Crystal	Case	Functional	Remark	D (mid-film) [μC cm⁻²]
tetragonal P4mm PbTiO3(001) ferroelectric capacitor with Ag(001) electrodes under short-circuit boundary conditions	film of 16 cation planes, TiO2 (bottom) and PbO (top) terminations, fcc Ag electrodes coherently strained to the film, sharp interfaces, monodomain, spontaneously switched from P down to P up	r2SCAN+rVV10	not checked against measurements; the electrode is strained by up to 5.0%; sensitive to the k-mesh; a band edge is near the Fermi level in r2SCAN+rVV10, so carriers may spill into the film	73.0